Computed values

a Ga dangling bond (backed by three N) with added NH2 near the interface of SiO2 on the polar faces of GaN, 0.7 Å into the GaN from interface 1, the Ga face, (0001), of GaN against SiO2
functional: r²SCAN
remark: one site in one model; the site was built around H, so may be tight; a lower structure may be missing; the passivant also bonds to other atoms; its depth differs with its charge; not checked against measurements
binding energy (positive if bound) relative to a free NH2 radical (charge 0 before and after): 4.10 eV
binding energy (positive if bound) relative to a free NH2 radical (Fermi level at the VBM of GaN): 1.92 eV
binding energy (positive if bound) relative to a free NH2 radical (Fermi level at mid-gap of GaN): 2.97 eV
binding energy (positive if bound) relative to a free NH2 radical (Fermi level at the CBM of GaN): 4.10 eV

Si dangling bond (backed by three C) with added NH2 near the interface of Al2O3 on 4H-SiC(0001), depth 0.9 Å in the 4H-SiC, Al₂O₃ on Si-face (0001), interface 1
functional: HSE
remark: one site in one model; the site was built around H, so may be tight; a lower structure may be missing; the passivant also bonds to other atoms; its depth differs with its charge; not checked against measurements
binding energy (positive if bound) relative to a free NH2 radical (charge 0 before and after): 3.74 eV
binding energy (positive if bound) relative to a free NH2 radical (Fermi level at the VBM of 4H-SiC): 2.08 eV
binding energy (positive if bound) relative to a free NH2 radical (Fermi level at mid-gap of 4H-SiC): 3.65 eV
binding energy (positive if bound) relative to a free NH2 radical (Fermi level at the CBM of 4H-SiC): 3.12 eV

SiO2 on Si0.75Ge0.25(001) strained to Si, Si dangling bond (backed by two Si and one Ge, a centre of the Pb family) with added NH2 near the interface, 0.9 Å into the Si0.75Ge0.25 from interface 1
functional: r²SCAN
remark: one site in one model; the site was built around H, so may be tight; a lower structure may be missing; not checked against measurements
binding energy (positive if bound) relative to a free NH2 radical (charge 0 before and after): 3.72 eV
binding energy (positive if bound) relative to a free NH2 radical (Fermi level at the VBM of Si0.75Ge0.25): 3.72 eV
binding energy (positive if bound) relative to a free NH2 radical (Fermi level at mid-gap of Si0.75Ge0.25): 3.72 eV
binding energy (positive if bound) relative to a free NH2 radical (Fermi level at the CBM of Si0.75Ge0.25): 3.49 eV